gas-phase reaction In(iPr)Cl2 → InHCl2 + propene; ωB97M-V//PBE0-D3(BJ) (remark: not checked against measurements); reaction enthalpy at 298 K 95.2 kJ mol⁻¹; Gibbs energy change on reaction at 298 K and 1 bar 47 kJ mol⁻¹; Gibbs energy change on reaction at 500 K and 1 bar 12 kJ mol⁻¹; Gibbs energy change on reaction at 700 K and 1 bar -23 kJ mol⁻¹
Mo–F bond cleavage in adsorbed MoF on Mo(321), leaving Mo* and F*; harmonic transition-state theory on rev-vdW-DF2 (remark: this method missed its lab check on barriers); log10 of the forward rate coefficient in s⁻¹ at 200 °C 8.7; log10 of the forward rate coefficient in s⁻¹ at 300 °C 9.3; log10 of the forward rate coefficient in s⁻¹ at 400 °C 9.8; log10 of the site-normalized backward rate constant in s⁻¹ at unit coverages, 300 °C 7.9